Simulation summary

r2SCAN molecular dynamics predicts that the recoil ejection of N from the surface of bare GaN(10-10) (kick 50° from the outward normal at a random open azimuth to the N atom, which has 3 N-Ga bonds to the surface and is outermost, 0.99 nm² cell at 0 K, one trajectory after a recoil of 8.592 eV) has a restoring force on N at 7.93 fs of 0.39 eV/Å, a restoring force on N at 15.35 fs of 3.56 eV/Å, a restoring force on N at 25.76 fs of 1.36 eV/Å, a restoring force on N at 36.53 fs of 0.87 eV/Å, a restoring force on N at 52 fs of 0.64 eV/Å and a restoring force on N at 69.11 fs of 0.31 eV/Å.
r2SCAN molecular dynamics gives the recoil ejection of N from the surface of bare AlN(10-10) (kick 50° from the outward normal at a random open azimuth to the N atom, which has 3 N-Al bonds to the surface and is outermost, 0.93 nm² cell at 0 K, one trajectory after a recoil of 10.58 eV) a restoring force on N at 7.17 fs of 1.09 eV/Å, a restoring force on N at 14.41 fs of 3.42 eV/Å, a restoring force on N at 24.37 fs of 1.30 eV/Å, a restoring force on N at 34.81 fs of 0.98 eV/Å, a restoring force on N at 49.42 fs of 0.63 eV/Å and a restoring force on N at 66.58 fs of 0.36 eV/Å.
r2SCAN molecular dynamics predicts that the recoil ejection of N from the surface of bare cubic TaN(100) (T = 0 K, cell area A = 0.77 nm², E_recoil = 7.99 eV, outward and ⊥ surface, outermost N bound to 5 substrate Ta atoms, single trajectory) has a restoring force on N at 5.21 fs of 2.37 eV/Å, a restoring force on N at 10.87 fs of 4.18 eV/Å, a restoring force on N at 16.46 fs of 4.68 eV/Å, a restoring force on N at 25.55 fs of 2.54 eV/Å, a restoring force on N at 38.98 fs of 0.84 eV/Å and a restoring force on N at 55.73 fs of 0.30 eV/Å.
r2SCAN molecular dynamics predicts that the recoil ejection of N from the surface of clean NbN(100) surface (T = 0 K, cell area A = 0.78 nm², E_recoil = 7.93 eV, outward and ⊥ surface, outermost N bound to 5 substrate Nb atoms, single trajectory) has a restoring force on N at 5.23 fs of 2.68 eV/Å, a restoring force on N at 10.97 fs of 4.43 eV/Å, a restoring force on N at 16.76 fs of 4.73 eV/Å, a restoring force on N at 26.43 fs of 2.27 eV/Å, a restoring force on N at 40.92 fs of 0.72 eV/Å and a restoring force on N at 57.76 fs of 0.29 eV/Å.
r2SCAN molecular dynamics gives the recoil ejection of N from the surface of rearranged form of bare β-Si3N4(0001) (1.50 nm² slab at 0 K, N launched at 11.79 eV along the outward normal from 0.46 Å below the top atom, 3 bonds to substrate Si, single run) a restoring force on N at 67.49 fs of 0.27 eV/Å.